interstitial N at the coincidence interface of C54 TiSi2(001) with Ru(0001), one solute atom per 0.79 nm², matched at 1:3 surface cells, rotated by 29.9°, Ru strained by 2% and 1.4%, with a the shortest axis and c the longest | DFT-PBEsol (remark: not checked against measurements; an idealized interface, with no sites tried inside the Ru) | interstitial segregation energy from bulk TiSi2 at the lowest-energy segregation site (negative if exothermic): -0.32 eV
C sitting interstitially at the (113) twin boundary in TiSi2 (C54 structure), 0.72 nm² of boundary area per solute atom, cell axes in order of increasing length a, b, c | DFT-r2SCAN (remark: not checked against measurements) | interstitial segregation energy from bulk TiSi2 at the lowest-energy segregation site (negative if exothermic): -1.82 eV
interstitial B at the coincidence interface of C54 TiSi2(001) with Ta-terminated WC-type TaN(0001), most stable interstitial site, one solute atom per 1.38 nm², matched at 7:19 surface cells, rotated by 4.2°, TaN strained by -1.2% and -1.8%, with a the shortest axis and c the longest | DFT-r2SCAN (remark: not checked against measurements; an idealized interface, with no sites tried inside the TaN; the host has moments that may be an artifact) | segregation energy referenced to an interstitial site in bulk TiSi2 (negative values favor segregation): -1.02 eV